crystal  space group  system  theory  E_surf [J m⁻²]
(111)-oriented LuGa3 surface  Pm-3m, no. 221  d_slab = 9.6 Å  PET-MAD-S 1.6 (machine-learned potential)  1.11